DFT results

Compound	Symmetry	Case	Theory	Remark	Result	measured
tetragonal HfZrSi<sub>2</sub>O<sub>8</sub>	I-4m2, tetragonal	aluminum substituting for silicon (site 1 of 2), 1 out of 6	DFT (PBE)	-	lattice constant a 6.669 Å; lattice constant c 6.076 Å; mean distance from the doped site to its 4 nearest neighbours 1.745 Å; change in volume per atom 1.210 %	-
CuAu-type NaBi(110) surface	-	thickness t = 9.6 Å	DFT (PBEsol)	-	density of states within about 0.2 eV of the Fermi level 0.439 states/eV per atom	-
hexagonal Cs<sub>2</sub>GeCS(11-20) surface	P-6m2, hexagonal	thickness t = 7.1 Å	DFT (PBE)	-	work function 3.57 eV	-
B20 RhGe	P213	(001) surface, 9.7 Å film	DFT (r2SCAN)	doubtful: it includes the strain energy of another functional's geometry	surface energy 1.20 J/m2	-
trigonal PtCuAl<sub>3</sub>	P3m1, trigonal	-	DFT (PBE)	-	density of states within about 0.4 eV of the Fermi level 0.211 states/eV per atom	-
wurtzite gallium nitride(10-10) surface	-	thickness t = 11.0 Å	RPBE	-	ionization energy 5.55 eV	GaN (P63mc): ionisation energy 7.5 eV (p-type; sum of electron affinity and band gap)
rhombohedral ScInN<sub>2</sub>(11-20) surface	R-3m, rhombohedral	thickness t = 6.5 Å	DFT (PBEsol)	-	surface energy 2.10 J/m2	-
orthorhombic Cd<sub>2</sub>HgSeTe<sub>2</sub>(010) surface	Imm2, orthorhombic	thickness t = 6.9 Å	DFT (LDA)	doubtful: it includes the strain energy of another functional's geometry	surface energy 0.39 J/m2	-
rock-salt GeTe	Fm-3m	(100) surface, 18.0 Å film	DFT (PBE)	doubtful: it includes the strain energy of another functional's geometry	surface energy 0.11 J/m2	-
HfTi3Si8	C222	-	DFT (PBE)	-	density 5.140 g/cm³; mean distance to the nearest neighbour 2.557 Å; lattice constant a 8.372 Å; lattice constant b 8.663 Å; lattice constant c 4.871 Å; mean distance from Ti to its 10 nearest neighbours 2.706 Å	-
PbS	-	sheet	DFT (LDA)	-	electron affinity 3.04 eV	-
rock-salt strontium sulfide(110) surface	-	thickness t = 12.8 Å	hybrid DFT (HSE06)	-	ionization energy 4.71 eV	-
orthorhombic SbVSe<sub>4</sub>(110) surface	Imma, orthorhombic	thickness t = 7.7 Å	DFT (PBEsol)	-	work function 5.17 eV	-
1T-hafnium diselenide	P-3m1, trigonal	two-dimensional structure, thickness 1 layer	DFT (LDA)	-	ionization energy 5.58 eV	-
MoNbTe4	P-6m2	Al substituting for Mo, 1 in 4	rev-vdW-DF2	-	substitution energy 2.05 eV	-
hexagonal AuAg<sub>3</sub>	P6<sub>3</sub>/mmc, hexagonal	nickel substituting for gold, 1 out of 6	PET-OMat-S (machine-learned potential)	-	substitution energy 1.01 eV	-